CsNaPtAs2 (space group C2/c, No. 15), neutral As vacancy (VAs), 30-atom simulation cell
functional: HSE06
computed largest Eg near the Fermi energy: 0.363 eV
computed E_gap (HOMO-LUMO): 0.267 eV
cell spin magnetic moment: 0.999 μB
largest atomic spin magnetic moment: 0.179 μB